optB88-vdW run on ordered RbI₀.₂₅Br₀.₇₅ (Pm-3m) finished: vL (polycrystal) = 2.640 km/s, polycrystalline transverse sound velocity = 1.444 km/s, Debye temperature derived from elastic moduli = 136.6 K
PBEsol run on Al2PSb (P-4m2), +1.5% uniaxial strain along [001] finished: vL (polycrystal) = 5.712 km/s, polycrystalline transverse sound velocity = 3.208 km/s, Debye temperature derived from elastic moduli = 365.6 K